First-principles data

[r²SCAN+rVV10 with HSE06 band edges] Pd(111)/1L WS2 junction (remark: this method failed a lab check: a barrier's change between two contacts, against spectra): n-SBH = 1.05 eV, p-SBH = 1.02 eV
[r2SCAN meta-GGA] Si-doped Al at 600 K: free energy of grain boundary segregation = -0.307 eV, segregation energy at the most favourable site = -0.355 eV, volume change per dissolved impurity atom = -2.28 Å^3